Calculated properties

InBi (P4/nmm) was studied in AM05, where its density of states within about 0.4 eV of the Fermi level equals 0.357 states/eV per atom.